First-principles data

Crystal  Symmetry  System  Functional  Remark  ΔE_f [eV]
CdHgZn2S4 (cadmium mercury zinc sulfide)  I-4, #82  neutral Hg-site vacancy, 32-atom cell, from the pure elements  PET-OMat-S+D3(BJ) (machine-learned potential)  -  2.85
Hf2WTiO8  C2  neutral O vacancy (next to 1 Hf, 1 Ti and 1 W), 36-atom cell, from the pure elements  r²SCAN+D3(BJ)  doubtful: it includes the strain energy of another functional's geometry  5.69
TlAsSe3  P21  neutral Se-on-As antisite, 40-atom cell, from the pure elements  HSE06 hybrid DFT  doubtful: it includes the strain energy of another functional's geometry  1.32
tetragonal Rb2TeI6  -  neutral I antisite on the Te site, 36-atom cell, from the pure elements  HSE06 hybrid DFT  doubtful: it includes the strain energy of another functional's geometry  2.30
CdIn2Se4 (cadmium indium selenide)  I-42m, #121  neutral In-site vacancy (site 2 of 2), 28-atom cell, from the pure elements  GGA-PBEsol  -  3.59
La3PtSi3 (lanthanum platinum silicide)  P-1, #2  neutral Si-site vacancy (next to 2 Si), 28-atom cell, from the pure elements  GGA-PBEsol  -  2.43
Sn2SSe3  Pmn21, #31  neutral S-site vacancy, 24-atom cell, from the pure elements  r2SCAN meta-GGA  doubtful: it includes the strain energy of another functional's geometry  1.59
Al6PAs3Sb2  Pm, #6  neutral As-site vacancy (site 2 of 3), 24-atom cell, from the pure elements  SCAN  doubtful: it includes the strain energy of another functional's geometry  3.88